## a-InGaZnO4 at a low density of 5.53 g/cm³, Zn atom (neighbours O at 1.95 and 2.02 Å; H at 1.75 Å; nearest metal In at 2.54 Å; 1.55 Å from the defect) at an O vacancy holding one H (charge -1; as H on metal; the missing O was bonded to 2 In, 1 Ga and 1 Zn; nearest metals Zn at 1.6 Å, In at 2.0 Å, In at 2.7 Å, Ga at 3.3 Å and Zn at 3.4 Å)
LAK ΔSCF on r2SCAN geometries results
remark: not checked against measurements; a learned potential made the glass; metals trap two of the electrons, and in HSE06 such forms are almost never as stable as charge +1; includes a lasting rearrangement of the glass; without the cell's charged background, about 0.2 eV higher per unit of positive charge
Zn 2p binding energy relative to the average for zinc in the defect-free film: 0.15 eV